* Si(100)-(2×1) with two Cl atoms per dimer, one at each end, surface Si atom (bonded to 3 Si, and to C of the adsorbate; 1.8 Å below the adsorbate-free surface's top heavy atom) beside reacted 3-hexyne (turned into C6H10Cl (with Cl from the slab, on Si)), surface coverage 0.85 nm⁻²: HSE06 ΔSCF on r2SCAN+rVV10 geometries (remark: other products may be lower) binding energy E<sub>b</sub> of the silicon 2p3/2 level with respect to the vacuum level of the surface without adsorbates (calibrated to one measured line) 105.37 eV, Si 2p3/2 CLS relative to the substrate component 0.30 eV